Simulation summary

With GGA-PBEsol, we obtain for GaAl2B2Sb5 [Imm2, #44] an atomic volume of 24.1 Å³ per atom.
Calculations on BaCdGa3 [I-4m2] with TM yield a ΔH_f of -0.42 eV/atom.
Calculations on Pd9AlSn2 [P-3m1, #164] with HSE yield a polycrystalline longitudinal elastic wave velocity v_l of 4.708 km/s, a polycrystalline shear wave velocity of 2.264 km/s and a θ_D from the mean sound velocity of 303.8 K.
Calculations on RbBa2TlI6 [R3] with TASK yield a theoretical smallest direct gap of 5.849 eV.
With HSE, we obtain for Pb2HgZn3Te6 [P3m1, #156] an atomic volume of 35.2 Å³ per atom.
With LDA, we obtain for Hg4C4PN7 [P1, #1] (remark: doubtful: it includes the strain energy of another functional's geometry) an E_mix (ref. HgCN2 and HgCP2, both P21/c) of -31.87 meV/atom.
Calculations on Sn6SSe3Te2 [Pmm2, #25] with GGA-PBEsol yield an atomic volume of 27.4 Å³ per atom.
With r²SCAN, we obtain for Y4AsSb3 [Cmmm] a unit-cell parameter a of 8.666 angstrom, a cell parameter along the b axis of 12.23 angstrom, a lattice constant c of 4.314 angstrom, a ρ of 5.778 g/cm^3, a nearest-neighbor distance averaged over all atoms of 3.023 angstrom and an average distance from Sb to its 6 nearest neighbors of 3.082 angstrom.
With GW (G0W0@r2SCAN), we obtain for SnPb3F4Br4 [Cm, #8] (uniaxial strain ε = +0.8% along [010]) a theoretical smallest direct gap of 3.738 eV.
Calculations on Nb3Ru2Mo2 [R-3m, #166] with GGA-PBEsol yield an atomic volume of 15.6 Å³ per atom.
Calculations on ScZn2SbO6 [R3, #146] (uniaxial [0001] strain of +3.6%, laterally clamped) with r²SCAN yield an ε(0) of 22.7.
Calculations on cesium hexachlororuthenate(IV) [Fm-3m, #225] with MACE-MPA-0 (machine-learned potential) yield a ΔH_f of -1.40 eV/atom.
Calculations on Ba2TiOS3 [Immm, #71] with MS-PBEl yield an atomic volume of 23.0 Å³ per atom.
Calculations on Si6CSn2Ge3 [C2, #5] with GGA-PBEsol (remark: without LO-TO splitting) yield a maximum zone-center phonon frequency (no LO-TO splitting) of 664 cm⁻¹.
Calculations on Si4GeSn3 [Pmm2] (at 0.5 GPa) with r²SCAN yield a lowest optical phonon frequency at Γ (imaginary shown as negative) of 68.36 cm⁻¹.
Calculations on CV2 [P-3m1, #164] (uniaxial strain ε = -2.4% along [11-20]) with HISS (remark: doubtful) yield a Fermi-surface average of v_F of 3.951 10⁵ m/s.
Calculations on Ba4LaNd3N4 [I4mm] with HSE12 yield a mean density of states in a window of roughly ±0.4 eV centred on E_F of 0.469 states/eV per atom, a degree of spin polarisation around E_F of 34.64 % and a largest local spin magnetic moment μ_spin of 2.986 μ_B.
With PET-MAD-S 1.6 (machine-learned potential), we obtain for Ta3ZrC4 [Pmmm, #47] a B_0 of 245 GPa.
Calculations on sodium hexafluoroniobate [Fm-3m, #225] with HSE yield a theoretical band gap of 7.74 eV.
With PET-OMat-S+D3(BJ) (machine-learned potential), we obtain for TePBr [P3m1, #156] (remark: without LO-TO splitting) a maximum zone-center phonon frequency (no LO-TO splitting) of 326 cm⁻¹.
With EV93, we obtain for BaSrAl4O8 [P-31m] a theoretical band gap of 5.17 eV.
Calculations on stannite-type Cu2ZnSiTe4 with B3PW91 yield a theoretical band gap of 1.42 eV. In experiments on it, the band gap is 1.47 eV (stannite, 300 K, direct).
Calculations on BaSbAs [P3m1, #156] with optB88-vdW (remark: without LO-TO splitting) yield a maximum zone-center phonon frequency (no LO-TO splitting) of 107 cm⁻¹.
Calculations on TiOsTe [F-43m, #216] with B3LYP yield a theoretical smallest direct gap of 1.708 eV.